[DFT-HSE06] YMoSi in P4/nmm (remark: without LO-TO splitting): highest zone-center phonon frequency = 359 cm-1
[DFT (LDA)] Ga4AsBi3 in I-42m (remark: without LO-TO splitting): highest zone-center phonon frequency = 237 cm-1
[DFT-r2SCAN] MoZr2N in Immm (remark: without LO-TO splitting): highest zone-center phonon frequency = 701 cm-1
[DFT-r2SCAN] Hg2Ge2Sb3As in C2 (remark: without LO-TO splitting): highest zone-center phonon frequency = 236 cm-1
[DFT-r2SCAN] SrSnO3 in Cmcm, under uniaxial strain of +1.6% in the [100] direction, other dimensions fixed (remark: without LO-TO splitting): highest zone-center phonon frequency = 672 cm-1
[PET-OMat-S (machine-learned potential)] La2GaFeO6 in R-3 (remark: not the ground state; without LO-TO splitting): highest zone-center phonon frequency = 655 cm-1
[Stillinger-Weber (force field)] ordered Cd0.75Hg0.25Se in P-43m (remark: without LO-TO splitting): highest zone-center phonon frequency = 252 cm-1
[DFT-PBEsol] LiCa2AgCl6 in R3 (remark: without LO-TO splitting): highest zone-center phonon frequency = 254 cm-1
[r2SCAN+D4] Rb2SeCl4I2 in I4/m (remark: without LO-TO splitting): highest zone-center phonon frequency = 262 cm-1
[DFT-r2SCAN] ordered CdSiP1.5As0.5 in C2 (remark: without LO-TO splitting): highest zone-center phonon frequency = 475 cm-1
[DFT-HSE06] Co2MnAl in P4/mmm (remark: doubtful; without LO-TO splitting): highest zone-center phonon frequency = 319 cm-1
[DFT-PBEsol] Na2Li2CaP2 in R-3m, under uniaxial strain of -2.4% in the [1-100] direction, other dimensions fixed (remark: without LO-TO splitting): highest zone-center phonon frequency = 442 cm-1